Task: estimate the optPBE-vdW result for the InSnSe<sub>3</sub> (001) surface (P-1, No. 2) (slab thickness = 21.6 Å).
Answer: near-Fermi-level density of states (DOS, window half-width ≈ 0.2 eV) 0.235 states/eV per atom

Q: What does r2SCAN give for ZrTa<sub>2</sub>C (Cmmm, No. 65)?
A: The E<sub>form</sub> is -0.51 eV atom⁻¹.

Task: estimate the BEEF-vdW result for a freestanding sheet of Sn<sub>3</sub>ZnO<sub>4</sub> (Amm2, No. 38) (3L).
Answer: electron effective mass 0.50 mₑ

Q: What does r2SCAN give for substitutional P on the O site in a sheet of HPbOI (doped with 16.7% phosphorus) (remark: doubtful)?
A: The net μ<sub>spin</sub> per cell is 0.500 μ_B and the maximum site-projected spin moment is 0.061 μ_B.

Q: What does PBEsol+DMFT give for the LiFePb<sub>2</sub>O<sub>6</sub> (001) surface (C2/c, No. 15) (slab thickness = 8.5 Å) (remark: not the ground state)?
A: The largest long-lived d-shell local moment in the paramagnetic state is 3.789 μ_B and the highest instantaneous on-site magnetic moment of the d electrons is 3.914 μ_B.

Task: estimate the MS2 result for the (110) surface of CrFeSi (F-43m) (5.6 Å film) (remark: doubtful: it includes the strain energy of another functional's geometry).
Answer: surface energy per unit area 2.88 J m⁻²

Task: estimate the r2SCAN+D3(BJ)-ATM result for neutral F in an interstitial position in SrCaGa<sub>4</sub>O<sub>8</sub> (Imm2, No. 44) (28-atom supercell, referenced to the pure elements).
Answer: ΔE<sub>f</sub> -1.17 eV

Q: What does PET-OMAD-S (machine-learned potential) give for Ta4Ru3Al (P4/mmm)?
A: The E<sub>form</sub> is -0.27 eV atom⁻¹.

Q: What does HSE06 give for the LiTlSe<sub>2</sub> (110) surface (I-42d, No. 122) (slab thickness = 10.5 Å)?
A: The average nearest-neighbor distance is 2.542 Å, the slab thickness between the outermost nuclei is 9.070 Å and the shortest nearest-neighbor distance is 2.473 Å.

Q: What does LDA give for the (100) surface of CaZn2GaAl (I-4m2) (10.1 Å film) (remark: doubtful: it includes the strain energy of another functional's geometry)?
A: The surface energy per unit area is 1.34 J m⁻².

Task: estimate the HSEsol result for the PuOBr (100) surface (P4/nmm, No. 129) (slab thickness = 4.0 Å).
Answer: calculated band-gap energy 2.61 eV

Q: What does mBEEF give for ZrPdHg2 (P4/mmm)?
A: The near-Fermi-level density of states (DOS, window half-width ≈ 0.4 eV) is 0.819 states/eV per atom.

Task: estimate the r2SCAN result for Sr<sub>3</sub>Mg<sub>2</sub>Zn<sub>7</sub> (C2/m, No. 12).
Answer: average volume per atom 21.7 Å³ per atom

Q: What does r2SCAN give for substitutional Cu on the Au site (site 1 of 2) in BaLaAu<sub>4</sub> (I-4m2, No. 119) (site fraction 1/20)?
A: The ΔE<sub>sub</sub> is 0.80 eV.

Task: estimate the rVV10 result for a neutral In vacancy (site 4 of 6) in In6Ga2Te3Se5 (P3m1) (48-atom cell, from the pure elements).
Answer: ΔE<sub>f</sub> 1.55 eV

Q: What does HSE06 give for the (100) surface of Ca3N2 (C2/m) (12.1 Å film) (remark: doubtful: it includes the strain energy of another functional's geometry)?
A: The surface energy per unit area is 0.89 J m⁻².

Measurements on undoped Na2MoO4 (Fd-3m) find an optical gap of 4.57 eV (absorption edge from [F(R)hv]^2 plot, UV-Vis diffuse reflectance).
Task: estimate the HSE06 result for V substituting for Mo in Na2MoO4 (Fddd) (1 in 4).
Answer: calculated largest gap near E<sub>F</sub> 4.171 eV, calculated energy separation between the highest filled and lowest empty states 1.059 eV, net μ<sub>spin</sub> per cell 1 μ_B and maximum site-projected spin moment 0.267 μ_B

Task: estimate the LDA result for the Ta<sub>2</sub>NbGa<sub>2</sub> (100) surface (P4/mbm, No. 127) (slab thickness = 6.8 Å).
Answer: near-Fermi-level density of states (DOS, window half-width ≈ 0.2 eV) 0.841 states/eV per atom

Task: estimate the PBEsol result for substitutional Bi on the Mn site in MnAl (P4/mmm, No. 123) (doped with 6.25% bismuth).
Answer: near-Fermi-level density of states (DOS, window half-width ≈ 0.4 eV) 0.597 states/eV per atom, spin polarisation in the vicinity of the Fermi level -34.90 %, net μ<sub>spin</sub> per cell 33.86 μ_B and maximum site-projected spin moment 2.491 μ_B

Q: What does HLE17 give for a neutral Ti-on-Ni antisite defect in TiNiC (P-62m, No. 189) (supercell of 27 atoms) (remark: doubtful: the average over energy may be far from the value at the Fermi level itself, and can even change the other way)?
A: The near-Fermi-level density of states (DOS, window half-width ≈ 0.4 eV) is 0.521 states/eV per atom.

Task: estimate the GFN1-xTB (tight binding) result for Ti<sub>3</sub>Se<sub>5</sub> (P-1, No. 2).
Answer: near-Fermi-level density of states (DOS, window half-width ≈ 0.4 eV) 2.488 states/eV per atom

Task: estimate the HSE06 result for the BiInSe<sub>3</sub> (010) surface (Pnma, No. 62) (slab thickness = 4.1 Å).
Answer: EA 4.08 eV

Task: estimate the PBEsol result for the Mn<sub>4</sub>Al<sub>3</sub> (001) surface (I4/mmm, No. 139) (slab thickness = 10.4 Å).
Answer: WF 3.71 eV

Experiment gives undoped MgSiO3 (enstatite, Pbca) a band gap of 8.8 eV (300 K, normal-incidence specular reflectance).
Q: What does TASK give for Hf substituting for Mg in MgSiO3 post-perovskite (Cmcm) (1 in 12)?
A: The calculated largest gap near E<sub>F</sub> is 5.744 eV and the calculated energy separation between the highest filled and lowest empty states is 1.646 eV.